## GeCu (P63/mmc)
M06-SX results
calculated VBM–CBM gap: 0.0 eV

## tetragonal AlGa₂Fe₃ (P4/mmm, #123)
GGA-PBEsol results
formation energy per atom: -0.2 eV/atom